Formula & Space group & Case & Functional & Remark & Result \\
\hline
a-GaZnO (Ga:Zn = 1:2) & - & Zn atom (bonded to 4 O; 3.37 Å from the defect) at an O vacancy (charge 0; the missing O was bonded to 1 Ga and 2 Zn; nearest metals Zn at 1.3 Å, Ga at 1.6 Å, Zn at 2.2 Å, Zn at 3.4 Å and Ga at 3.4 Å) & LAK on r2SCAN geometries & such values missed their lab check; a learned potential made the glass & C_Q(⁶⁷Zn) -14.2 MHz \\
Sn monomer at a close-packed step on V(110) & - & - & transition-state theory on PBEsol & the same calculation in r2SCAN+rVV10 missed its lab check on barriers & jump rate per path over the step edge to the lower terrace at 25 °C 2.5e-05 s⁻¹; jump rate per path over the step edge to the lower terrace at 100 °C 0.065 s⁻¹; jump rate per path over the step edge to the lower terrace at 250 °C 500 s⁻¹; jump rate per path over the step edge to the lower terrace at 400 °C 72000 s⁻¹ \\
hydroxylated monoclinic ZrO$_{2}$($\bar{1}$11) surface (4.5 bridging OH/nm²) & - & surface O atom (bonded to 3 Zr, and to Si of the adsorbate; 0.8 Å below the adsorbate-free surface's top heavy atom) beside intact adsorbed Si(OEt)4, coverage 0.75 per nm² & r2SCAN+rVV10 & a bond of the surface opens & minimum bond distance r$_{min}$(O–Zr) 2.28 Å; longest O–Zr bond 2.38 Å; interatomic distance of the O-Si bond (substrate to adsorbate) 1.74 Å \\
bare Co(0001) surface & - & Cl atom (in Cl4Ta; bonded to Ta, and to Co of the surface; one of 2 alike) of the adsorbed product of the step TaCl5 → TaCl4* + Cl*, coverage 1.19 per nm² & PBEsol ΔSCF on r2SCAN+rVV10 geometries & not checked against measurements; the product may have lower forms & ΔE$_{B}$(Cl 2p3/2) + Φ(adsorbate-free surface), relative to the average over 5 Cl bonded to Ta in gaseous TaCl$_{5}$ -2.10 eV \\
AlN(10$\bar{1}$0) fully covered with Al–OH and N–H groups (one adsorbate per top-layer Al or N) & - & gain peak (mostly the C-H stretch of CH3 bonded to N; the lower in wavenumber of 2 such) in the infrared difference spectrum (after less before, reacting groups only, field normal to the surface, 20 cm-1 line width) of the step O-H* + Hf(NMe2)4 → O-Hf(NMe2)3* + HNMe2, 0.9 nm² cell & r2SCAN+rVV10 & noisy force constants; the product may have lower forms & ω$_{harm}$ 2950 cm-1 \\
BN & F-43m & C on N's site next to interstitial H, charge -1, spin 1/2, about Cs symmetry, nucleus: N with 1 H at 1.04 Å and 3 B at 1.53 Å, 2.38 Å from the atom with the most spin & HSE & this charge is never the stable one & ¹⁴N HFC principal value A$_{ii}$ (lowest in magnitude) 34.8 MHz; ¹⁴N principal hyperfine coupling constant (middle by magnitude) 34.8 MHz; largest-magnitude principal value of the ¹⁴N hyperfine tensor 45.5 MHz; core polarisation term of the ¹⁴N isotropic HFCC -2.92 MHz \\
zinc-blende ZnS & F-43m & Na on Zn's site next to a vacancy of S, in its lowest form at each charge & HSE & not checked against measurements & defect level E(+1/-1) − E$_{v}$, hydrostatic strain with ΔV/V₀ = -1.5% 1.953 eV; defect level E(+1/-1) − E$_{v}$, hydrostatic strain with ΔV/V₀ = +1.5% 2.190 eV; (+1/-1) transition level above the valence band maximum under -2% biaxial (001) in-plane strain, for the lowest-energy orientation 1.890 eV; (+1/-1) transition level above the valence band maximum under +2% biaxial (001) in-plane strain, for the lowest-energy orientation 2.110 eV; (+1/-1) charge transition level above the VBM at -1% strain under uniaxial stress along [110], most favorable defect orientation 1.992 eV; (+1/-1) charge transition level above the VBM at +1% strain under uniaxial stress along [110], most favorable defect orientation 2.077 eV \\
β-Si$_{3}$N$_{4}$ & - & B interstitial (B$_{i}$), in the growth that favours it most, with chemical potentials relative to the elements of -0.51 eV for B & r2SCAN with HSE06 band edges & a lower state may be missing; the guest may have taken a host atom's site; not checked against measurements & formation energy at the VBM for charge state -3 18.91 eV \\